PBEsol run on W4Si3C in Fmm2 finished: vL (polycrystal) = 5.572 km s⁻¹, transverse wave speed cT in a polycrystalline solid = 2.938 km s⁻¹, Debye temperature from elastic wave velocities = 409.4 K
AM05 run on Ba2ZnSeO6 in Fm-3m finished: vL (polycrystal) = 5.431 km s⁻¹, transverse wave speed cT in a polycrystalline solid = 2.858 km s⁻¹, Debye temperature from elastic wave velocities = 408.9 K
PBEsol run on BeZnSi2Sb2P2 in C2 finished: vL (polycrystal) = 5.618 km s⁻¹, transverse wave speed cT in a polycrystalline solid = 3.267 km s⁻¹, Debye temperature from elastic wave velocities = 389.4 K
optPBE-vdW run on ordered AlP0.75As0.25 in Amm2 finished: vL (polycrystal) = 7.253 km s⁻¹, transverse wave speed cT in a polycrystalline solid = 4.174 km s⁻¹, Debye temperature from elastic wave velocities = 495.3 K
PBEsol run on HfZr2Ir6Pt3 in C2/m finished: vL (polycrystal) = 5.219 km s⁻¹, transverse wave speed cT in a polycrystalline solid = 3.005 km s⁻¹, Debye temperature from elastic wave velocities = 399.7 K
PET-OMat-S (machine-learned potential) run on LiYPdGe in F-43m finished: vL (polycrystal) = 4.558 km s⁻¹, transverse wave speed cT in a polycrystalline solid = 2.349 km s⁻¹, Debye temperature from elastic wave velocities = 302.1 K
PBEsol run on In2Ga2N3As in Pm finished: vL (polycrystal) = 5.255 km s⁻¹, transverse wave speed cT in a polycrystalline solid = 2.675 km s⁻¹, Debye temperature from elastic wave velocities = 356.0 K
PET-OMAD-S (machine-learned potential) run on pyrite-type ruthenium ditelluride finished: vL (polycrystal) = 4.821 km s⁻¹, transverse wave speed cT in a polycrystalline solid = 2.836 km s⁻¹, Debye temperature from elastic wave velocities = 334.9 K
LDA run on NbRuP in F-43m finished: vL (polycrystal) = 6.449 km s⁻¹, transverse wave speed cT in a polycrystalline solid = 3.111 km s⁻¹, Debye temperature from elastic wave velocities = 415.1 K
PET-OMAD-S (machine-learned potential) run on RuRh7 in Fm-3m finished: vL (polycrystal) = 6.436 km s⁻¹, transverse wave speed cT in a polycrystalline solid = 3.796 km s⁻¹, Debye temperature from elastic wave velocities = 526.4 K
PBEsol run on AlGaNAs in Pmc21 finished: vL (polycrystal) = 6.294 km s⁻¹, transverse wave speed cT in a polycrystalline solid = 3.486 km s⁻¹, Debye temperature from elastic wave velocities = 459.9 K
PBEsol run on Cs4Zn2SnSi in Amm2 finished: vL (polycrystal) = 2.153 km s⁻¹, transverse wave speed cT in a polycrystalline solid = 1.063 km s⁻¹, Debye temperature from elastic wave velocities = 105.0 K
PBEsol run on MnCo2In3 in Cmmm finished: vL (polycrystal) = 4.639 km s⁻¹, transverse wave speed cT in a polycrystalline solid = 2.449 km s⁻¹, Debye temperature from elastic wave velocities = 314.5 K
PET-OMAD-S+D3(BJ) (machine-learned potential) run on Au3VTe4 in P-43m finished: vL (polycrystal) = 2.115 km s⁻¹, transverse wave speed cT in a polycrystalline solid = 1.119 km s⁻¹, Debye temperature from elastic wave velocities = 124.0 K
PBEsol run on In5GaP6 in C222 finished: vL (polycrystal) = 4.962 km s⁻¹, transverse wave speed cT in a polycrystalline solid = 2.720 km s⁻¹, Debye temperature from elastic wave velocities = 311.1 K
PET-MAD-S 1.6 (machine-learned potential) run on In2GaAl2N5 in Cm finished: vL (polycrystal) = 7.304 km s⁻¹, transverse wave speed cT in a polycrystalline solid = 4.070 km s⁻¹, Debye temperature from elastic wave velocities = 581.9 K
MACE-MPA-0 (machine-learned potential) run on Ca3ZnO in Pm-3m finished: vL (polycrystal) = 5.234 km s⁻¹, transverse wave speed cT in a polycrystalline solid = 3.026 km s⁻¹, Debye temperature from elastic wave velocities = 352.6 K
LDA run on ZnCdGeSe4 in I-4 finished: vL (polycrystal) = 3.430 km s⁻¹, transverse wave speed cT in a polycrystalline solid = 1.856 km s⁻¹, Debye temperature from elastic wave velocities = 211.5 K
PET-OMat-S (machine-learned potential) run on InB3N4 in P-43m finished: vL (polycrystal) = 8.966 km s⁻¹, transverse wave speed cT in a polycrystalline solid = 4.833 km s⁻¹, Debye temperature from elastic wave velocities = 797.6 K
PBEsol run on Sc6Si2Te3Se in C2 (remark: doubtful: it relaxed to a cell whose proportions differ from the given one's by over 8%) finished: vL (polycrystal) = 5.265 km s⁻¹, transverse wave speed cT in a polycrystalline solid = 3.054 km s⁻¹, Debye temperature from elastic wave velocities = 359.4 K
PET-OMAD-S (machine-learned potential) run on InAl3P2SbAs in Cm finished: vL (polycrystal) = 5.274 km s⁻¹, transverse wave speed cT in a polycrystalline solid = 2.874 km s⁻¹, Debye temperature from elastic wave velocities = 330.0 K
PBEsol run on Ga3AlP2N2 in Pm finished: vL (polycrystal) = 6.879 km s⁻¹, transverse wave speed cT in a polycrystalline solid = 3.874 km s⁻¹, Debye temperature from elastic wave velocities = 518.2 K
LDA run on ordered YSe0.75S0.25 in Pm-3m finished: vL (polycrystal) = 5.081 km s⁻¹, transverse wave speed cT in a polycrystalline solid = 2.625 km s⁻¹, Debye temperature from elastic wave velocities = 313.6 K
PBEsol run on LaSi3Ge2 in Imm2 finished: vL (polycrystal) = 5.176 km s⁻¹, transverse wave speed cT in a polycrystalline solid = 2.879 km s⁻¹, Debye temperature from elastic wave velocities = 357.9 K